Computed values

SrPt3Si2 (No. 194), (10-10) facet, thickness t = 7.2 Å
functional: DFT-PBEsol
work function Φ: 4.43 eV

Ti3CrN4 (No. 47), Mn_Ti (site 2 of 2), substituted fraction x = 1/12
functional: DFT-PBEsol
density of states N(E) averaged over approximately EF ± 0.4 eV: 0.461 states/eV per atom
spin polarization near the Fermi level: 4.71 %
net spin magnetization integrated over the cell: 10.71 Bohr magnetons
max. atomic spin moment ms: 2.668 Bohr magnetons

CsF2, (001) film, about 11 Å thick
functional: DFT (LDA)
remark: doubtful: the average over energy may be far from the value at the Fermi level itself, and can even change the other way
density of states N(E) averaged over approximately EF ± 0.2 eV: 0.721 states/eV per atom

AgZn2BO4 (No. 23)
functional: MACE-MPA-0 (machine-learned potential)
volume per atom: 10.9 Å³/atom